First-principles data

| crystal | system | method | long-time d-shell moment in the paramagnet (maximum over sites) [μB] | largest instantaneous d-shell magnetic moment [μB] | mass enhancement m*/m |
|---|---|---|---|---|---|
| NiPt2W | (100)-oriented film, approximately 10 Å in thickness, {110}-oriented in the parent tetragonal frame, palladium in place of the outermost nickel | PBEsol+DMFT | 0.065 | 1.022 | 1.071 |